Calculated properties

## α-cristobalite SiO2(101) with 4.9 single silanols per nm², gain peak (mostly the O-H stretch of weakly hydrogen-bonded OH bonded to Hf and Si) in the infrared difference spectrum (after less before, reacting groups only, field normal to the surface, 20 cm-1 line width) of the step O-HfBr3* + NH3 → O-HfBr2(NH2)* + HBr (earlier: HfBr4 binds at O-H and loses Br as HBr), 1.6 nm² cell
r²SCAN+rVV10 results
remark: such values missed their lab check in r2SCAN+rVV10; the product may have lower forms
ω_harm: 3660 1/cm